DFT results

Formula	Case	Functional	Remark	Result
tetragonal (P42/nmc) HfO2	clamped to the polar phase's (111) plane at -3% biaxial strain, in its own lowest orientation	r2SCAN+rVV10	this method missed its lab check; the tetragonal cell is distorted, and is tetragonal only on average	tr(ε^S)/3 (static, relative) 20.3; out-of-plane static dielectric constant (constant strain, fourfold axis ~55° from the surface normal) 11.9; ε_min^S (static, smallest principal value) 11.7; intermediate principal low-frequency dielectric constant at constant strain, ionic plus electronic 16.2; maximum principal value of the clamped static dielectric tensor (constant strain) 33.0
anatase TiO2 with 2 Al for Ti and 1 O vacancy in 16 formula units	one quasi-random cell, stress-free, space group P1, the ideal anatase cell's axes a ≤ b, single domain at 0 K and fixed strain	r2SCAN+rVV10 with PBEsol's Born charges and ε∞	this method missed its lab check	directionally averaged static relative permittivity εr 34.7; static dielectric tensor component εaa 39.8; static dielectric tensor component εbb 41.7; static εr along c 22.5
Hf-substituted anatase TiO2 (1 Hf on Ti sites per 8 formula units)	(001) film at 0% biaxial strain, space group P-42m, the ideal anatase cell's axes a ≤ b, single domain at 0 K and fixed strain	DFT-LDA	the same calculation in r2SCAN+rVV10 missed its lab check	directionally averaged static relative permittivity εr 48.4; out-of-plane static κ 24.6; static dielectric tensor component εaa 60.3; static dielectric tensor component εbb 60.3; static εr along c 24.6
P42/nmc-phase ZrO2 whose cation sites are 6.25% Mg and whose O sites are 3.12% vacant, the vacancies compensating the dopant	clamped to the polar phase's (001) plane at 0% biaxial strain, in its own lowest orientation, one quasi-random Zr30Mg2O62 cell	GGA-PBEsol	the same calculation in r2SCAN+rVV10 missed its lab check; the tetragonal cell is distorted, and is tetragonal only on average	tr(ε^S)/3 (static, relative) 39.0; static εzz at fixed strain, z along the film normal and the fourfold axis normal to z 44.5; ε_min^S (static, smallest principal value) 21.8; intermediate principal low-frequency dielectric constant at constant strain, ionic plus electronic 44.5; maximum principal value of the clamped static dielectric tensor (constant strain) 50.7
P42/nmc-phase Hf0.5Zr0.5O2 whose cation sites are 3.12% Ca and whose O sites are 1.56% vacant, the vacancies compensating the dopant	clamped to the polar phase's (111) plane at +1% biaxial strain, in its own lowest orientation, one quasi-random Zr16Hf15CaO63 cell	GGA-PBEsol	the same calculation in r2SCAN+rVV10 missed its lab check; the tetragonal cell is distorted, and is tetragonal only on average	tr(ε^S)/3 (static, relative) 53.2; out-of-plane static dielectric constant (constant strain, fourfold axis ~55° from the surface normal) 38.4; ε_min^S (static, smallest principal value) 21.5; intermediate principal low-frequency dielectric constant at constant strain, ionic plus electronic 48.6; maximum principal value of the clamped static dielectric tensor (constant strain) 89.6
Pca2₁ HfO2 with 12.5% Al on cation sites, compensated by vacancies on 3.12% of O sites	(001) film at 0% biaxial strain, one quasi-random Hf28Al4O62 cell	r²SCAN	not checked against measurements; a more distorted form of the stress-free polar phase is lower	tr(ε^S)/3 (static, relative) 24.1; εzz^S (static, z along the film normal) 29.0; mean high-frequency relative permittivity 4.46; εaa(0) at fixed strain, a being the long axis 19.2; static dielectric tensor component ε22 at constant strain 24.2; κ along the polar axis c (static, fixed strain) 29.0
Pca2₁ Hf0.5Zr0.5O2 with 18.8% Dy on cation sites, compensated by vacancies on 4.69% of O sites	stress-free, one quasi-random Hf13Zr13Dy6O61 cell	HSE	the polar phase is strongly distorted; a more distorted form of the stress-free polar phase is lower	tr(ε^S)/3 (static, relative) 24.3; εaa(0) at fixed strain, a being the long axis 21.0; static dielectric tensor component ε22 at constant strain 23.6; κ along the polar axis c (static, fixed strain) 28.3
Pca2₁ HfO2 with 3.12% Ba on cation sites, compensated by vacancies on 1.56% of O sites	(001) film at -1% biaxial strain, one quasi-random Hf31BaO63 cell	DFT-LDA	not checked against measurements	tr(ε^S)/3 (static, relative) 20.6; εzz^S (static, z along the film normal) 21.5; mean high-frequency relative permittivity 5.15; εaa(0) at fixed strain, a being the long axis 18.7; static dielectric tensor component ε22 at constant strain 21.8; κ along the polar axis c (static, fixed strain) 21.5
Ruddlesden-Popper Sr3Ti2O7 with Sr-site Ba substitution (x = 2/2 per formula unit)	lowest arrangement found, stress-free, space group I4/mmm, the ideal Ruddlesden-Popper cell's axes a ≤ b, single domain at 0 K and fixed strain	r2SCAN+rVV10 with PBEsol's Born charges and ε∞	this method missed its lab check; functionals disagree over twofold along one direction	directionally averaged static relative permittivity εr 221; static dielectric tensor component εaa 316; static dielectric tensor component εbb 316; static εr along c 31.2
Pca2₁ ZrO2 with 3.12% Zn on cation sites, compensated by vacancies on 1.56% of O sites	(001) film at -2% biaxial strain, one quasi-random Zr31ZnO63 cell	GGA-PBEsol	not checked against measurements	tr(ε^S)/3 (static, relative) 25.7; εzz^S (static, z along the film normal) 29.8; mean high-frequency relative permittivity 5.48; εaa(0) at fixed strain, a being the long axis 21.2; static dielectric tensor component ε22 at constant strain 25.9; κ along the polar axis c (static, fixed strain) 29.8
tetragonal (P42/nmc) HfO2 with Al on 6.25% of the cation sites, Sc on 6.25% of the cation sites and compensating vacancies on 3.12% of the O sites	stress-free, one quasi-random Hf28Al2Sc2O62 cell	r²SCAN	the same calculation in r2SCAN+rVV10 missed its lab check; the tetragonal cell is distorted, and is tetragonal only on average	tr(ε^S)/3 (static, relative) 26.5; ε_min^S (static, smallest principal value) 21.5; intermediate principal low-frequency dielectric constant at constant strain, ionic plus electronic 27.0; maximum principal value of the clamped static dielectric tensor (constant strain) 31.0
Gd/Ta co-substituted HfO2 (monoclinic, P21/c) with cation fractions of 6.25% and 6.25%, respectively	stress-free, one quasi-random Hf28Gd2Ta2O64 cell	r²SCAN	-	tr(ε^S)/3 (static, relative) 18.5; ε_min^S (static, smallest principal value) 15.1; intermediate principal low-frequency dielectric constant at constant strain, ionic plus electronic 19.3; maximum principal value of the clamped static dielectric tensor (constant strain) 21.1
rutile TiO2	(111) film strained 25% of the way to the lattice of WO2, space group C2/c, the ideal rutile cell's axes a ≤ b, single domain at 0 K and fixed strain	DFT-LDA	the same calculation in r2SCAN+rVV10 missed its lab check; undoped rutile TiO2 comes out much too soft	directionally averaged static relative permittivity εr 213; out-of-plane static κ 231; static dielectric tensor component εaa 149; static dielectric tensor component εbb 149; static εr along c 341
Pca2₁ Hf0.5Zr0.5O2 with 6.25% Sn on the cation sites	(111) film at 0% biaxial strain, one quasi-random Hf15Zr15Sn2O64 cell	r2SCAN+rVV10	not checked against measurements	tr(ε^S)/3 (static, relative) 22.7; εzz^S (static, z along the film normal) 22.4; mean high-frequency relative permittivity 4.88; εaa(0) at fixed strain, a being the long axis 19.6; static dielectric tensor component ε22 at constant strain 24.2; κ along the polar axis c (static, fixed strain) 24.3
t-phase HfO2 (space group P42/nmc) with 6.25 cation% Al and 6.25 cation% P	stress-free, one quasi-random Hf28Al2P2O64 cell	HSE	the same calculation in r2SCAN+rVV10 missed its lab check; the tetragonal cell is distorted, and is tetragonal only on average	tr(ε^S)/3 (static, relative) 26.6; ε_min^S (static, smallest principal value) 19.4; intermediate principal low-frequency dielectric constant at constant strain, ionic plus electronic 27.6; maximum principal value of the clamped static dielectric tensor (constant strain) 32.9
P42/nmc-phase Hf0.5Zr0.5O2 whose cation sites are 3.12% Pb and whose O sites are 1.56% vacant, the vacancies compensating the dopant	stress-free, one quasi-random Zr16Hf15PbO63 cell	GGA-PBEsol	the same calculation in r2SCAN+rVV10 missed its lab check; the tetragonal cell is distorted, and is tetragonal only on average; the cell is held, and may deform if free; linear only in small fields; functionals disagree widely	tr(ε^S)/3 (static, relative) 40.1; ε_min^S (static, smallest principal value) 22.3; intermediate principal low-frequency dielectric constant at constant strain, ionic plus electronic 48.5; maximum principal value of the clamped static dielectric tensor (constant strain) 49.7
Al,Ce-codoped t-HfO2 (P42/nmc) with 12.5% Al and 6.25% Ce on the cation sublattice and 3.12% of O sites vacant for charge compensation	stress-free, one quasi-random Hf26Al4Ce2O62 cell	r2SCAN+rVV10	this method missed its lab check; the tetragonal cell is distorted, and is tetragonal only on average	tr(ε^S)/3 (static, relative) 26.7; ε_min^S (static, smallest principal value) 20.1; intermediate principal low-frequency dielectric constant at constant strain, ionic plus electronic 26.3; maximum principal value of the clamped static dielectric tensor (constant strain) 33.7
Er-doped monoclinic Hf0.5Zr0.5O2 (P21/c) with Er on 6.25% of cation sites and charge-compensating vacancies on 1.56% of O sites	clamped to the polar phase's (111) plane at +2% biaxial strain, in its own lowest orientation, one quasi-random Hf15Zr15Er2O63 cell	GGA-PBEsol	not checked against measurements	tr(ε^S)/3 (static, relative) 20.1; out-of-plane static permittivity at fixed strain, long axis about 55° and twofold axis about 55° from the film normal, with the normal inside the obtuse monoclinic angle 20.5; mean high-frequency relative permittivity 5.20; ε_min^S (static, smallest principal value) 17.0; intermediate principal low-frequency dielectric constant at constant strain, ionic plus electronic 21.4; maximum principal value of the clamped static dielectric tensor (constant strain) 21.9
t-Hf0.5Zr0.5O2 (space group P42/nmc) with 12.5% P on the cation sublattice and 3.12% compensating cation vacancies per cation site	stress-free, one quasi-random Zr14Hf13P4O64 cell	r2SCAN+rVV10	this method missed its lab check; the tetragonal cell is distorted, and is tetragonal only on average	tr(ε^S)/3 (static, relative) 26.5; ε_min^S (static, smallest principal value) 19.6; intermediate principal low-frequency dielectric constant at constant strain, ionic plus electronic 28.2; maximum principal value of the clamped static dielectric tensor (constant strain) 31.6
Pca2₁ Hf0.5Zr0.5O2 with 12.5% Gd on cation sites, compensated by vacancies on 3.12% of O sites	(111) film at 0% biaxial strain, one quasi-random Hf14Zr14Gd4O62 cell	GGA-PBEsol	not checked against measurements	tr(ε^S)/3 (static, relative) 25.9; εzz^S (static, z along the film normal) 25.4; mean high-frequency relative permittivity 5.17; εaa(0) at fixed strain, a being the long axis 22.0; static dielectric tensor component ε22 at constant strain 26.5; κ along the polar axis c (static, fixed strain) 29.3
P42/nmc-phase ZrO2 whose cation sites are 6.25% Sr and whose O sites are 3.12% vacant, the vacancies compensating the dopant	clamped to the polar phase's (111) plane at +2% biaxial strain, in its own lowest orientation, one quasi-random Zr30Sr2O62 cell	r²SCAN	the same calculation in r2SCAN+rVV10 missed its lab check; the tetragonal cell is distorted, and is tetragonal only on average; linear only in small fields	tr(ε^S)/3 (static, relative) 36.4; out-of-plane static dielectric constant (constant strain, fourfold axis ~55° from the surface normal) 25.3; ε_min^S (static, smallest principal value) 23.7; intermediate principal low-frequency dielectric constant at constant strain, ionic plus electronic 29.0; maximum principal value of the clamped static dielectric tensor (constant strain) 56.4
orthorhombic Pca2_1 Hf0.5Zr0.5O2 doped with Si on 6.25% of the cation sites, with uncompensated vacancies on 1.56% of the O sites	stress-free, one quasi-random Hf15Zr15Si2O63 cell	r2SCAN+rVV10	not checked against measurements	tr(ε^S)/3 (static, relative) 25.7; mean high-frequency relative permittivity 4.87; εaa(0) at fixed strain, a being the long axis 19.0; static dielectric tensor component ε22 at constant strain 27.3; κ along the polar axis c (static, fixed strain) 30.8
Pca2_1 ZrO2:(Y,Ce) with 6.25% Y and 3.12% Ce on the cation sublattice and 1.56% charge-compensating V_O on the O sublattice	stress-free, one quasi-random Zr29Y2CeO63 cell	DFT-LDA	-	tr(ε^S)/3 (static, relative) 26.1; εaa(0) at fixed strain, a being the long axis 21.9; static dielectric tensor component ε22 at constant strain 27.0; κ along the polar axis c (static, fixed strain) 29.3
Pca2₁ Hf0.5Zr0.5O2 with 6.25% Dy on cation sites, compensated by vacancies on 1.56% of O sites	stress-free, one quasi-random Hf15Zr15Dy2O63 cell	HSE	-	tr(ε^S)/3 (static, relative) 22.8; εaa(0) at fixed strain, a being the long axis 19.7; static dielectric tensor component ε22 at constant strain 24.0; κ along the polar axis c (static, fixed strain) 24.7